Compound  System  Theory  Remark  Result
amorphous In-Ga-Zn oxide (In:Ga:Zn = 2:2:1)  O atom (bonded to 1 In, 2 Ga and 1 Zn at 1.82 to 2.30 Å), defect-free, quenched sample 4  LAK on r2SCAN geometries  such values missed their lab check; a learned potential made the glass  ¹⁷O NMR quadrupolar coupling parameter C_Q -3.49 MHz
amorphous InGaZnO4 (cooled at 3 K/ps)  O atom (bonded to 1 In, 1 Ga and 1 Zn; 3.40 Å from the defect) at an O vacancy holding one H (charge +1; as H on metal; the missing O was bonded to 1 Ga and 2 Zn; nearest metals Ga at 1.5 Å, Zn at 2.0 Å, Zn at 2.6 Å, Ga at 2.9 Å and Ga at 2.9 Å)  LAK on r2SCAN geometries  such values missed their lab check; a learned potential made the glass; includes a lasting rearrangement of the glass  ¹⁷O NMR quadrupolar coupling parameter C_Q -4.50 MHz
amorphous 1:1:4 indium-gallium-zinc oxide  O atom (bonded to 1 Ga and 2 Zn; 3.14 Å from the defect) at interstitial H (charge -1; as H on metal; nearest metals Zn at 1.7 Å, In at 1.8 Å, Zn at 2.6 Å, Ga at 3.2 Å and Zn at 3.2 Å)  LAK on r2SCAN geometries  such values missed their lab check; a learned potential made the glass; usually not the lowest form at this charge  ¹⁷O NMR quadrupolar coupling parameter C_Q 3.38 MHz
amorphous 1:2:1 indium-gallium-zinc oxide  O atom (of a hydroxyl; neighbours Ga at 1.92 Å (which has 4 O), Ga at 1.99 Å (5 O); H at 0.981 Å; 0.98 Å from the defect) at interstitial H (charge +1; as a hydroxyl; nearest metals Ga at 2.4 Å, Ga at 2.4 Å, Ga at 2.7 Å, Ga at 2.8 Å and Ga at 3.2 Å)  HSE06 on r2SCAN geometries  such values missed their lab check; a learned potential made the glass; includes a lasting rearrangement of the glass; the sign means little, as η is near 1  ¹⁷O NMR quadrupolar coupling parameter C_Q 6.22 MHz; EFG tensor asymmetry 0.87
amorphous 2:1:1 indium-gallium-zinc oxide  O atom (bonded to 2 In, 1 Ga and 1 Zn; 3.41 Å from the defect) at an O vacancy (charge 0; the missing O was bonded to 1 In, 1 Ga and 2 Zn; nearest metals In at 1.5 Å, Ga at 1.8 Å, Zn at 1.8 Å, Zn at 2.8 Å and Ga at 3.7 Å)  HSE06 on r2SCAN geometries  such values missed their lab check; a learned potential made the glass  ¹⁷O NMR quadrupolar coupling parameter C_Q -2.71 MHz
amorphous-phase Ga2O3  O atom (bonded to 4 Ga at 1.91 to 2.04 Å), defect-free, quenched sample 3  LAK on r2SCAN geometries  such values missed their lab check; a learned potential made the glass  ¹⁷O NMR quadrupolar coupling parameter C_Q 2.17 MHz
amorphous In-Ga-Zn oxide (In:Ga:Zn = 1:4:1)  O atom (bonded to 2 Ga and 1 Zn; 2.96 Å from the defect) at an O vacancy holding two H (charge +2; as one H on metal and a hydroxyl; the missing O was bonded to 1 In and 2 Ga; nearest metals Ga at 1.6 Å, Ga at 2.0 Å, In at 2.6 Å, Ga at 3.2 Å and Ga at 3.3 Å)  LAK on r2SCAN geometries  such values missed their lab check; a learned potential made the glass  ¹⁷O NMR quadrupolar coupling parameter C_Q -4.40 MHz
a-GaZnO (Ga:Zn = 1:1)  O atom (bonded to 3 Ga; 3.78 Å from the defect) at an O vacancy holding one H (charge -1; as H on metal; the missing O was bonded to 2 Ga and 1 Zn; nearest metals Ga at 1.9 Å, Zn at 1.9 Å, Ga at 2.4 Å, Zn at 3.2 Å and Ga at 3.3 Å)  HSE06 on r2SCAN geometries  such values missed their lab check; a learned potential made the glass; metals trap two of the electrons, and in HSE06 such forms are almost never as stable as charge +1  ¹⁷O NMR quadrupolar coupling parameter C_Q 6.23 MHz
amorphous 3:1:1 indium-gallium-zinc oxide  O atom (bonded to 3 In; to 3 In and 1 Ga without the defect; 3.03 Å from the defect) at an O vacancy (charge +2; the missing O was bonded to 3 In; nearest metals In at 2.6 Å, In at 2.6 Å, In at 2.7 Å, In at 3.1 Å and In at 3.5 Å)  r²SCAN  such values missed their lab check; a learned potential made the glass  ¹⁷O NMR quadrupolar coupling parameter C_Q 4.16 MHz; EFG tensor asymmetry 0.43
amorphous In-Ga-Zn oxide (In:Ga:Zn = 4:1:1)  O atom (bonded to 2 In and 2 Ga; 3.54 Å from the defect) at interstitial H (charge +1; as a hydroxyl; nearest metals Ga at 2.4 Å, In at 2.6 Å, In at 2.6 Å, In at 2.9 Å and Ga at 3.2 Å)  LAK on r2SCAN geometries  such values missed their lab check; a learned potential made the glass  ¹⁷O NMR quadrupolar coupling parameter C_Q 2.89 MHz
amorphous 3:1:2 indium-gallium-zinc oxide  O atom (bonded to 2 In and 1 Zn; to 3 In and 1 Zn without the defect; 2.83 Å from the defect) at interstitial H (charge +1; as a hydroxyl; nearest metals Zn at 2.4 Å, In at 2.7 Å, In at 2.7 Å, In at 2.7 Å and Ga at 3.4 Å)  HSE06 on r2SCAN geometries  such values missed their lab check; a learned potential made the glass  ¹⁷O NMR quadrupolar coupling parameter C_Q 4.81 MHz
amorphous In-Zn oxide (In:Zn = 1:1)  O atom (bonded to 3 In and 1 Zn; 3.06 Å from the defect) at an O vacancy (charge 0; the missing O was bonded to 2 In and 1 Zn; nearest metals In at 1.7 Å, Zn at 2.0 Å, In at 2.2 Å, In at 3.1 Å and Zn at 3.8 Å)  HSE06 on r2SCAN geometries  such values missed their lab check; a learned potential made the glass  ¹⁷O NMR quadrupolar coupling parameter C_Q 2.03 MHz